{"compound": "rhombohedral SrMgPd4Sn2", "space_group": "R-3m", "method": "rev-vdW-DF2", "density of states within about 0.2 eV of the Fermi level [states/eV per atom]": 0.440}
{"compound": "monoclinic CaPd6In6", "space_group": "C2/m", "system": "neutral Pd antisite on the In site (14-fold site), 26-atom cell", "method": "WC", "density of states within about 0.4 eV of the Fermi level [states/eV per atom]": 0.461}
{"compound": "YScSb2", "system": "(001) surface slab, about 8 Å thick ({110} on the underlying cubic axes), with As for the outermost Sb", "method": "PBEsol+SOC", "work function [eV]": 3.63}
{"compound": "(100) tetragonal Ru4Ir4Co surface", "space_group": "I4/mmm", "system": "8.0 Å film", "method": "r2SCAN", "remark": "doubtful", "work function [eV]": 4.56}
{"compound": "tetragonal BaPd4Bi2", "space_group": "P4_2/mnm", "system": "Pb substituting for Bi, 1 in 8", "method": "PBEsol", "density of states within about 0.4 eV of the Fermi level [states/eV per atom]": 0.559}
{"compound": "HgZn2S3", "space_group": "R3", "system": "As substituting for S (site 2 of 4), 1 in 24", "method": "LDA", "remark": "doubtful: it includes the strain energy of another functional's geometry", "substitution energy [eV]": 2.25}
{"compound": "La3Pd4Zn4", "space_group": "C2/m", "method": "HSEsol", "density of states within about 0.4 eV of the Fermi level [states/eV per atom]": 0.448}
{"compound": "monoclinic VNbO4", "space_group": "P2/c", "system": "S substituting for O (next to 2 Nb and 1 V), 1 in 16", "method": "vdW-DF2", "remark": "doubtful: it includes the strain energy of another functional's geometry", "substitution energy [eV]": 4.26}